DFT-LDA gives P on the S site (PS) (site 1 of 3) in Mo4S3Se5 in P3m1 (1 in 9) a calculated gap between filled and empty levels of 0.000 eV. DFT (PBEsol) gives a neutral Cd vacancy defect (VCd) (next to 1 S and 3 Te) in Cd2HgS2Te in P3m1 (24-atom cell) a mean outward shift of the defect site's first shell of neighbours of -0.364 Å and a largest shift of a host atom of 0.393 Å. DFT (PBEsol) predicts that an ultrathin sheet of WSeTe (remark: doubtful) has an electron affinity of 3.9 eV. r2SCAN meta-GGA predicts that In3P2As in Imm2 has a calculated smallest direct gap of 0.679 eV.